Simulation summary

Within r2SCAN + spin-orbit coupling, electron transport in Ti₃O₃N₂ in #8 is found to have a Seebeck coefficient at 600 K and a carrier concentration of 1e+18 cm⁻³ of -651 μV K⁻¹, a Seebeck coefficient at 600 K and a carrier concentration of 1e+19 cm⁻³ of -453 μV K⁻¹, a Seebeck coefficient at 600 K and a carrier concentration of 1e+20 cm⁻³ of -259 μV K⁻¹ and a Seebeck coefficient at 600 K and a carrier concentration of 1e+21 cm⁻³ of -84 μV K⁻¹.